| Compound | Space group | Case | Method | Remark | Result |
|---|---|---|---|---|---|
| monoclinic HfO2 | P21/c, #14 | Sc_Hf–Nb_Hf complex, charge -1, spin 1/2, about C1 symmetry | HSE06 | - | combined contribution of all hafnium atoms to the net spin magnetisation 0.03 electrons; combined contribution of all niobium atoms to the net spin magnetisation 0.78 electrons; combined contribution of all oxygen atoms to the net spin magnetisation 0.19 electrons; combined contribution of all scandium atoms to the net spin magnetisation 0.00 electrons |
| TiN(100) after 2.8 per nm² N-to-3 F replacements on the bare surface | - | recoil ejection of Ti from the surface, kick along the outward normal to the Ti atom, which has 1 Ti-N and 4 Ti-F bonds to the surface and lies 0.20 Å below the highest atom, 0.71 nm² cell at 0 K | PBEsol on r2SCAN geometries | not checked against measurements; the free atom's calculated spin isn't the real one's | energy cost of removing a neutral titanium atom with all atomic positions fixed 11.85 eV |
| dissociation of adsorbed HI into adsorbed H and I on the Si-terminated (112) surface of tetragonal MoSi2 precovered with 6.5 I per nm² | - | 1.24 nm² cell | harmonic transition-state theory on r2SCAN+rVV10//rev-vdW-DF2 | the same calculation in rev-vdW-DF2 missed its lab check on clean surfaces' barriers; the layer has a lower arrangement that the search missed; the surface itself rearranges | log₁₀ of the reaction probability per gas-surface collision at 300 °C, without blocking by the layer -2.9 |
| fivefold site of CrF3(01-12) | - | top Cr atom (originally bonded to 5 F) carrying 1 NMe2 (the surface has 1 F fewer), 1.27 nm² cell | r2SCAN+rVV10 | a ligand is more a radical than an anion; a state may be metastable; another spin state is close in energy; electrons also move or pair; includes a change of distant moments; its electronic state is in doubt | q_Bader(Cr) 2.04 e; net Bader charge of all ligands 0.20 e; Cr atom outward displacement 0.21 Å; shortest surface bond of the Cr atom 1.89 Å; remaining back-bond count of the Cr atom to the surface 5 |
| a Si vacancy near the interface of nitrided SiO2 on the polar faces of 4H-SiC | - | 0.6 Å into the 4H-SiC from interface 1, the Si face, (0001), of 4H-SiC against nitrided SiO2, at a site bonded to 3 C + 1 N | TASK | one site in one model; the same calculation in HSE06 missed its lab check | defect level (-2/-3) above EV of 4H-SiC 2.58 eV |
| amorphous In-Ga mixed oxide with a molar In-to-Ga ratio of 2:1 | - | O atom (neighbours In at 2.08 Å (which has 4 O), In at 2.23 Å (5 O), In at 2.24 Å (6 O); 3.19 Å from the defect) at interstitial H (charge -1; as H on metal; nearest metals In at 1.8 Å, In at 2.0 Å, In at 2.1 Å, Ga at 3.2 Å and In at 3.5 Å) | HSE06 on r2SCAN geometries | such values missed their lab check; a learned potential made the glass; usually not the lowest form at this charge | ¹⁷O QCC (C_Q) 5.39 MHz; quadrupolar asymmetry parameter ηQ 0.34 |
| Ca/Hf co-substituted GaN in the layered hexagonal phase, kept flat, with cation-site fractions of 16.7% and 16.7%, respectively | - | clamped to the wurtzite phase's (0001) plane at +2% biaxial strain, one quasi-random Ga32Ca8Hf8N48 cell | r2SCAN+rVV10 | - | Q_Bader(Ga), mean 1.65 e; Q_Bader(Ca), mean 1.42 e; Q_Bader(Hf), mean 2.35 e; Q_Bader(N), mean -1.73 e |
| a shorted capacitor of polar (Pca21) Hf0.5Zr0.5O2 (001) between N-ended WN(0001) electrodes | - | 8 cation planes thick, ordered alloy, NiAs-type WN strained to fit the film, abrupt single-domain model, polarization counted from cubic fluorite | PBEsol on r2SCAN+rVV10 geometries | the same calculation in r2SCAN+rVV10 missed its lab check; the electrode is strained by up to 7.2%; the relaxation didn't fully converge; an electrode reconstructed; includes any change in the interface's bonding | ferroelectric modulation of the electron barrier height (polarisation away from minus towards the electrode) -1.81 eV |
| F on O's site in amorphous In-Ga oxide (In:Ga = 3:1) | - | at an O site originally bonded to Ga at 1.89 Å, Ga at 1.98 Å, In at 2.15 Å, In at 2.45 Å | DD-PBE0 | a learned potential made the glass; not checked against measurements; one site in one model; includes a lasting rearrangement of the glass | Fermi level, counted upwards from the conduction band minimum, at which the ion takes two electrons and parts into a neutral O vacancy and a distant ion (charge +1) 0.80 eV |
| BN | F-43m | K on B's site | r2SCAN with HSE06 band edges + a polaron self-interaction correction | not converged with the cell's size; may be too deep; the host's gap may be too narrow | trap level Et − Ev (−/2−) 3.65 eV; trap depth Ec − Et (−/2−) 2.14 eV |
| hydroxyl-terminated wurtzite ZnO(0001) with bridging OH at a surface density of 5.6 nm⁻² | - | O atom (in C2H3O2; bonded to C, and to Zn of the surface; one of 2 alike) of the adsorbed product of the step OH* + AcOH → OAc* + H2O, coverage 0.92 per nm² | PBEsol ΔSCF on r2SCAN+rVV10 geometries | the slab has an unscreened polarization field; the slab's own field lowers the top's lines by roughly 0.2 eV against the substrate's; the product may have lower forms | EB(O 1s) (adsorbate-free surface E_vac = 0, calibrated to one experimental line) 535.13 eV; EB(O 1s) − EB(substrate O 1s) 1.61 eV |
| α-phase Al2O3(0001) surface after hydroxylation, with an areal density of bridging OH of 15.3 nm⁻² | - | reaction O-SiMe3* + WF6 → O-WF5* + SiMe3F (inhibitor's displacement; following O-H* + SiMe3(NMe2) → O-SiMe3* + HNMe2; the grafted Si is bonded to one O of the surface), 1.37 nm² cell | HSE06-D3(BJ)//r2SCAN+rVV10 | not checked against measurements | pre-reaction adsorption energy, negative when bound -0.51 eV; energy of the separated products relative to the separated reactants, at the best site found -1.11 eV |
| B1 MgO | - | Ti_Mg–F_O complex, charge 0, spin 3/2, about Cs symmetry, nucleus: Ti with 5 O at 2.22 to 2.23 Å and 1 F at 2.28 Å, part of the defect and with the most spin | HSE06 | transition-metal guests' couplings missed their lab check; the orbital term is left out, and may be large | A_dip(⁴⁷Ti) (A∥ = A_iso + 2A_dip) -1.22 MHz |
| interstitial O in the subsurface of Sc-terminated ScSi(010) | - | axes c < a < b, the most weakly bound atom of an adsorbed layer of 5.2 O atoms/nm² (3 per cell), with the others left on the surface, most stable site 2.15 to 4.3 Å deep | rev-vdW-DF2 | metastable, as a structure with a displaced host atom lies lower | maximum displacement of a substrate atom due to all O atoms in the supercell 0.27 Å; lattice distortion energy of the host per cell, induced by all O atoms together 0.91 eV |
| α-Ge | - | V_Ge–V_Ge complex, net spin 2 μB at charge -2 and 1 μB at charge -3 | HISS + one-dimensional multiphonon theory with HSE06 coupling | the spin is unsure; a lower electronic state was found; a real capture probably passes through an excited state; other routes probably dominate; such values missed their lab check badly, and real capture can be far faster | σn(T = 300 K) for direct multiphonon capture of an electron at a defect of charge -2 1.3e-19 cm² |
| ZrCl4* on Al-terminated D0₂₃ (tI16) ZrAl3(110) | - | - | optB88-vdW//rev-vdW-DF2 | the same calculation in rev-vdW-DF2 missed its lab check on binding energies | Gibbs adsorption energy within the harmonic approximation at 200 °C and 10 Pa -1.07 eV; Gibbs adsorption energy within the harmonic approximation at 300 °C and 10 Pa -0.80 eV; Gibbs adsorption energy within the harmonic approximation at 400 °C and 10 Pa -0.53 eV |